First-principles data

non-crystalline SiO2 with 4.1 surface OH groups per square nanometer, NH3 adsorbed on a full inhibitor layer of bis(dimethylamino)dimethylsilane (bound by SiMe2(NMe2)2 + H* → SiC4H12N* + C2H7N; 2.1 per nm²), supercell area of 1.45 nm²
functional: r2SCAN+rVV10
remark: this method missed its lab check on layers' densities and losses; one patch of a glass that a learned potential made; the slab has a lower form
E_ads of the molecule (negative = bound): -0.40 eV

amorphous HfO2 with 6.7 OH per nm², acetylacetone (enol) adsorbed, 1.19 nm² cell
functional: optB88-vdW//r2SCAN+rVV10
remark: not checked against measurements; one patch of a glass that a learned potential made
E_ads of the molecule (negative = bound): -1.46 eV

bare Ru(0001), HfCl4 adsorbed on a full inhibitor layer of (dimethylamino)trimethylsilane (bound by SiMe3(NMe2) → SiC5H14N* + ½ H2; 1.9 per nm²), less one molecule per cell,, 1.57 nm² cell
functional: r2SCAN+rVV10
remark: not checked against measurements
E_ads of the molecule (negative = bound): -3.18 eV

a-Si3N4 surface bearing 4.3 NH2 groups and 4.3 NH groups per nm², dicarbonyl(methylcyclopentadienyl)(nitrosyl)molybdenum adsorbed on a full inhibitor layer of acetic acid (bound by AcOH + NH2* → C2H3O2* + NH3; 4.3 per nm²), less one molecule per cell,, supercell area of 1.16 nm²
functional: optB88-vdW//r2SCAN+rVV10
remark: not checked against measurements; one patch of a glass that a learned potential made; the slab has a lower form
E_ads of the molecule (negative = bound): -0.99 eV

bare Cu(111), methoxo(methyl)bis(methylcyclopentadienyl)hafnium adsorbed, 1.48 nm² cell
functional: RPBE//r2SCAN+rVV10
remark: not checked against measurements
E_ads of the molecule (negative = bound): 0.59 eV

pristine W(110), Mo(CO)6 adsorbed on a full inhibitor layer of ethanethiol (bound by EtSH → C2H5S* + ½ H2; 6.1 per nm²), supercell area of 1.48 nm²
functional: rev-vdW-DF2//r2SCAN+rVV10
remark: not checked against measurements
E_ads of the molecule (negative = bound): -0.26 eV

non-crystalline Al2O3 with 7.2 surface OH groups per square nanometer, trimethylaluminium adsorbed on a full inhibitor layer of aniline (bound by aniline + OH* → C6H6N* + H2O; 4.5 per nm²), less one molecule per cell,, supercell area of 1.11 nm²
functional: r2SCAN+rVV10
remark: not checked against measurements; one patch of a glass that a learned potential made; the slab has a lower form
E_ads of the molecule (negative = bound): -1.01 eV

bare TiN(100), RuO4 adsorbed on a full inhibitor layer of butylphosphonic acid (bound by BuPO3H2 → PC4H10O3* + ½ H2; 5.6 per nm²), less one molecule per cell,, 1.78 nm² cell
functional: r2SCAN+rVV10
remark: not checked against measurements; its electronic state is in doubt; the adsorbed precursor is ionized, so this holds only at about one per cell
E_ads of the molecule (negative = bound): -1.53 eV

pristine Mo(110), imidazole adsorbed, supercell area of 1.12 nm²
functional: r2SCAN+rVV10
E_ads of the molecule (negative = bound): -2.56 eV